Simulation summary

Within r²SCAN, Y4PtGa12 (Im-3m) is found to have a highest phonon energy of 27 meV.